Simulation summary

1. amorphous-phase Si2N2O, reaction Si-O + NH3 → Si-NH2 + H-O of one molecule with one Si-O bond, at a typical Si–O–Si linkage of 163°, breaking bond 1.61 Å, target Si bonded to 1 O and 3 N, leaving O to 2 Si: rev-vdW-DF2 on r2SCAN+rVV10 geometries (remark: the same calculation in r2SCAN+rVV10 missed its lab check on reaction energies; a learned potential made the glass; other bonds change too) ΔE_r with respect to the isolated gas molecule and the empty glass host (exothermic if < 0) 1.04 eV
2. the reaction CC(CF3)O* → CF3CO* + C* on Ru(0001): rev-vdW-DF2 transition-state C–C bond length for the bond being broken 2.00 angstrom, imaginary frequency of the transition state (magnitude, rigid slab) 262 cm-1, net Bader charge of the adsorbate at the transition state -1.04 e, ΔE_ZPE‡ for the forward reaction -0.04 eV
3. α-cristobalite SiO2(101) at a coverage of 4.9 NH2 nm⁻², band of the Hf-N stretch of N bonded to two C and Hf (mixed with the rock of CH3 bonded to C; rock of CH3 bonded to N; 2 modes per cell) at the reacting site after the step N-H* + Hf(NEtMe)4 → N-Hf(NEtMe)3* + HNEtMe, slab model with a cell area of 1.6 nm²: PBEsol (remark: not checked against measurements; one of several forms of this termination; the product may have lower forms) out-of-plane IR intensity per cell 6.3 km/mol
4. gas-phase ion-pair dissociation e⁻ + CBrI → CI⁺ + Br⁻ + e⁻: PBE0-D3(BJ)//ωB97X-D3(BJ) (remark: not checked against measurements) thermochemical reaction threshold ΔE(0 K) 8.24 eV
5. gas-phase electron-impact dissociative ionization e + HfF4(NH3) → HfF3(NH3)⁺ + F + 2e: PBE0-D3(BJ)//ωB97X-D3(BJ) (remark: not checked against measurements) thermochemical reaction threshold ΔE(0 K) 12.70 eV
6. amorphous InGaZnO_x (In/Ga/Zn molar ratio 1/3/2), O atom (bonded to 1 In and 2 Zn; 3.84 Å from the defect) at interstitial H (charge -1; as a hydroxyl; nearest metals Zn at 2.4 Å, Zn at 2.5 Å, Ga at 2.5 Å, Zn at 2.8 Å and In at 3.1 Å): HSE06 on r2SCAN geometries (remark: such values missed their lab check; a learned potential made the glass; metals trap two of the electrons, and in HSE06 such forms are almost never as stable as charge +1; includes a lasting rearrangement of the glass) oxygen-17 quadrupolar coupling C_Q 5.77 MHz
7. amorphous InGaZnO_x (In/Ga/Zn molar ratio 4/1/1), O atom (bonded to 3 In and 1 Zn; 2.81 Å from the defect) at interstitial H (charge +1; as a hydroxyl; nearest metals Zn at 2.3 Å, In at 2.6 Å, Ga at 2.7 Å, In at 2.7 Å and In at 2.9 Å): LAK on r2SCAN geometries (remark: such values missed their lab check; a learned potential made the glass; includes a lasting rearrangement of the glass) oxygen-17 quadrupolar coupling C_Q 2.74 MHz
8. N on O's site in amorphous In-Ga-Zn oxide (In:Ga:Zn = 3:1:2), charge +1, as N bonded to an O, with O bonded to In at 2.19 Å, Zn at 2.29 Å, and N bonded to In at 2.15 Å, In at 2.19 Å, In at 2.28 Å: r2SCAN (remark: a learned potential made the glass) r(O–N) 1.511 angstrom, harmonic wavenumber of the highest localised defect vibration (host immobilised) 763 cm-1, net Bader charge of that oxygen atom -0.87 e, net Bader charge of that nitrogen atom -0.87 e
9. ceria (cerium(IV) oxide) [Fm-3m], Nb(Ce) center, dopant-favourable growth limit, (Δμ_Nb, Δμ_Ce) = (-2.62, -4.6) eV with respect to the elements: r2SCAN with HSE06 band edges (remark: not checked against measurements) formation energy at the VBM for charge state +1 -1.86 eV, formation energy (E_F = E_g/2) -0.04 eV
10. hydroxylated monoclinic ZrO2(-111), with 4.5 bridging OH per nm², reaction C3H9OSi* + H2 → C3H10OSi + H* at a full inhibitor layer of (dimethylamino)trimethylsilane (bound by SiMe3(NMe2) + H* → SiC3H9* + C2H7N; 3.0 per nm²), 1.33 nm² cell: r2SCAN+rVV10 (remark: this method missed its lab check on layers' densities and losses; a higher saddle may lie on the way; a lower path may exist) energy barrier with respect to the adsorbed state 1.13 eV, E_TS relative to the separated reactants 1.10 eV
11. amorphous InGaZnO_x (In/Ga/Zn molar ratio 1/1/2), O atom (neighbours Ga at 1.82 Å (which has 4 O), Zn at 1.92 Å (4 O), Zn at 1.95 Å (3 O); 3.47 Å from the defect) at an O vacancy (charge 0; the missing O was bonded to 2 In and 2 Zn; nearest metals Zn at 1.7 Å, In at 2.2 Å, In at 2.6 Å, Zn at 3.0 Å and Ga at 3.1 Å): HSE06 on r2SCAN geometries (remark: such values missed their lab check; a learned potential made the glass) oxygen-17 quadrupolar coupling C_Q 3.94 MHz, asymmetry parameter η of the electric field gradient tensor 0.76
12. wurtzite BeO [P63mc], P on O's site, charge -1, no free-carrier scattering, averaged over directions: HSE06 (partly with r2SCAN force constants) + T-matrix and Boltzmann transport (remark: the same calculation in r2SCAN missed its lab check on dopants that give free carriers; the defect's scattering is probably a little low; the change in the bonds probably reaches beyond the atoms calculated) phonon thermal conductivity at 300 K and a defect density of 1 × 10¹⁷ cm⁻³ 382 W m-1 K-1, lattice thermal conductivity κ_L (300 K, 1e18 defects/cm³) 376 W m-1 K-1, lattice thermal conductivity at 300 K for a defect concentration of 1 × 10¹⁹ cm⁻³ 332 W m-1 K-1, k_ph (300 K, defect conc. 1e20 cm⁻³) 184 W m-1 K-1, κ_lat(300 K) at a defect concentration of 1×10²¹ cm⁻³ 66.9 W m-1 K-1
13. reaction H2* → 2 H* on Mo(110) precovered with 2.3 PhEt per nm², 1.75 nm² cell, PhEt: ethylbenzene: optB88-vdW//rev-vdW-DF2 (remark: not checked against measurements; it may split as it lands) reaction energy with each species adsorbed separately -0.89 eV
14. near-interface As dangling bond back-bonded to one Al, one Ga and one In in Al2O3/As-terminated In0.5Ga0.5As(001), 1.1 Å into the In0.5Ga0.5As from interface 1, the upper As-terminated (001) face of In0.5Ga0.5As against Al2O3, total charge +1, reaction: As-H + H in a bond of the channel → bare As + H2: r2SCAN + harmonic transition-state theory (remark: one path at one site in one model; the bonds that change differ from those named; only H's modes are counted; no tunnelling; not checked against measurements) forward kinetic isotope effect, k_H/k_D, at 125 °C 2.4, forward kinetic isotope effect, k_H/k_D, at 400 °C 1.8, H/D KIE for the reverse step at 125 °C 2.9, H/D KIE for the reverse step at 400 °C 2.3
15. the gas-phase reaction Si2H6 + NH3 → SiH3(NH2) + SiH4: r2SCAN-D4//PBE0-D3(BJ) (remark: not checked against measurements; the barrier from the reactants' complex may be much higher) one-step enthalpic barrier at 298 K, measured from the isolated reactants 150.4 kJ/mol
16. an adatom of Ti on free-standing monolayer 1T-ZrS2: HSE06 (remark: a further charge may be stable) stable charge state at midgap Fermi level 2 e, highest thermodynamically stable charge state 2 e, most negative stable charge state -1 e
17. germanium-I, F(i) center: r2SCAN with HSE06 band edges (remark: an unsure finite-size correction; a charge may not be stable; a lower state may be missing; spin-orbit coupling matters here, and is left out; this method missed its lab check) trap level E_t − E_v (+/−) 0.01 eV, trap depth E_c − E_t (+/−) 0.74 eV
18. gaseous N-methylmethanimine (MeNCH2), N atom (bonded to 2 C), isolated, in vacuum: RPBE ΔSCF on r2SCAN+rVV10 geometries vacuum-referenced N 1s core-level binding energy calibrated against one experimental peak 405.12 eV, ΔE_B(N 1s) relative to N bound to 3 H in NH3(g) -0.40 eV
19. tetragonal (P42/nmc) phase of Hf0.5Zr0.5O2 doped with Be on 3.12% of cation sites, with 1.56% of the O sites vacant for charge compensation, epitaxially strained to the (001) plane of the polar phase at 0% biaxial strain, in its own lowest-energy orientation, single Zr16Hf15BeO63 SQS: r2SCAN+rVV10 (remark: the tetragonal cell is distorted, and is tetragonal only on average) mean Be charge state from Bader partitioning, positive for electron loss 1.77 e, mean Hf charge state from Bader partitioning, positive for electron loss 2.73 e, mean Zr charge state from Bader partitioning, positive for electron loss 2.69 e, mean O charge state from Bader partitioning, positive for electron loss -1.36 e
20. Ga2O3 with an amorphous structure, O atom (bonded to 3 Ga; 3.49 Å from the defect) at interstitial H (charge -1; as a hydroxyl; nearest metals Ga at 2.2 Å, Ga at 2.7 Å, Ga at 3.0 Å, Ga at 3.2 Å and Ga at 3.3 Å): r2SCAN (remark: such values missed their lab check; a learned potential made the glass; metals trap two of the electrons, and in HSE06 such forms are almost never as stable as charge +1; includes a lasting rearrangement of the glass) oxygen-17 quadrupolar coupling C_Q 6.79 MHz, asymmetry parameter η of the electric field gradient tensor 0.33
21. shorted metal-ferroelectric-metal structure of Pca2_1 ZrO2(111) with Mo-terminated MoN(0001) as top and bottom electrodes, thickness 6 cation planes, NiAs-structured MoN strained in plane to the ferroelectric, atomically sharp interfaces, monodomain, polarization with respect to the cubic fluorite phase: TASK on r2SCAN+rVV10 geometries (remark: not checked against measurements; the film became distorted at an interface) out-of-plane electric field E_z inside the film (negative if antiparallel to P) -1.7 MV/cm
22. bare W(110) slab, reaction MoCl5 → MoCl5* (between the inhibitors) at a full inhibitor layer of hexanethiol (bound by HexSH → C6H13S* + ½ H2; 6.1 per nm²), less one molecule per cell,, surface cell area 1.48 nm², p = 10 Pa: transition-state theory on r2SCAN+rVV10 (remark: not checked against measurements; each molecule is taken to wait as the bound ion; from a constrained structure, not a true saddle; the adsorbed precursor is ionized, so this holds only at about one per cell; the inhibitors move aside, over an unknown barrier; the reference layer relaxed to a lower form; the top may be a constrained point on the way into the layer; with estimated vibrations) activation energy for reaction out of the adsorbed state from the Arrhenius equation at 400 °C 1.13 eV, log10 of the first-order pre-exponential factor for reaction of the adsorbed species in s⁻¹ at 400 °C 12.2, log10 k_fwd (k_fwd in s⁻¹, adsorbed reactant) at 400 °C 3.7
23. surface reaction Mo(HBr)(NH2)(ads) → Mo(NH2)(ads) + HBr(ads) on Mo/N-terminated β-Mo2N(001): rev-vdW-DF2 breaking Mo-Br bond distance at the TS 3.38 angstrom, imaginary frequency of the transition state (magnitude, rigid slab) 48 cm-1, net Bader charge of the adsorbate at the transition state -0.16 e, ΔE_ZPE‡ for the forward reaction 0.00 eV
24. adlayer of MeCp on Si-terminated HfSi(210) (axes b < c < a), periodic surface cell of 1.07 square nanometres: rev-vdW-DF2 work function Φ at 3.7 nm⁻² 3.90 eV, mean Bader partial charge summed over each adsorbate, at 3.7 adsorbates per square nanometer -0.56 e